formula & symmetry & method & remark & enthalpy of formation [eV atom⁻¹] \\
\hline
W$_3$MoC$_4$ & No. 8 & optB86b-vdW & doubtful: it includes the strain energy of another functional's geometry & 0.30 \\
Au$_2$NbTa & No. 123 & PET-OMat-S (machine-learned potential) & - & -0.09 \\
Sc$_4$AsSbPBi & No. 10 & LDA & doubtful: it includes the strain energy of another functional's geometry & -1.08 \\
ThOHBr & No. 166 & rVV10 & - & -2.43 \\
Ga$_2$Se$_5$ & No. 12 & LDA & - & -0.37 \\
NbAlPb$_2$O$_6$ & No. 225 & r²SCAN & - & -2.41 \\
Ti2Ge & P4/nmm & rev-vdW-DF2 & - & -0.62 \\
GaNi$_6$Hf & No. 123 & PBEsol & - & -0.43 \\
Au$_3$Sr$_2$Ge & No. 166 & optB88-vdW & - & -0.60 \\
InCuSn$_2$ & No. 123 & LDA & - & 0.22 \\
RuMoV$_2$ & No. 225 & RPA@r2SCAN & - & -0.28 \\
Bi$_2$ScSbS$_6$ & No. 1 & r2SCAN+SOC & doubtful: it includes the strain energy of another functional's geometry & -0.74 \\
ScMnFe4 & F-43m & GAM & - & 0.03 \\
CaCsAs & No. 129 & BEEF-vdW & - & -0.88 \\
GaBiAg$_2$Te$_4$ & No. 82 & r²SCAN & - & -0.19 \\
AlGa$_7$As$_7$Sb & No. 160 & r2SCAN+D3(BJ) & - & -0.42 \\
Sn$_3$Ti$_2$S$_4$Se$_6$ & No. 156 & PET-OMat-S+D3(BJ) (machine-learned potential) & - & -0.71 \\
InTa$_7$ & No. 225 & PET-MAD-S 1.6 (machine-learned potential) & - & 0.14 \\
PbCdGe$_2$P$_4$ & No. 82 & LDA & doubtful: it includes the strain energy of another functional's geometry & 0.11 \\
LiHfRhSn & F-43m & PBEsol & - & -0.76 \\
GaInLu$_4$N$_6$ & No. 10 & rSCAN & doubtful: it includes the strain energy of another functional's geometry & -1.37 \\
AuCrTe$_4$ & No. 10 & LDA & not the ground state; doubtful: it includes the strain energy of another functional's geometry & -0.01 \\
Ni$_8$MoCr & No. 83 & r²SCAN & - & 0.03 \\
Sc$_2$SbTe & No. 123 & LDA & - & -1.19 \\